We ran mBJ on Mg5Sn3(CN2)2N6 (R-3m, no. 166) and found that its calculated Eg^dir − Eg (mBJ) is 0.00 eV.
We ran mBJ on CsNaCaI3Br (Pnma, no. 62) and found that its calculated Eg^dir − Eg (mBJ) is 0.00 eV.
When HgZn2Se3 (Imm2, no. 44) is calculated with mBJ, the calculated Eg^dir − Eg (mBJ) is 0.00 eV.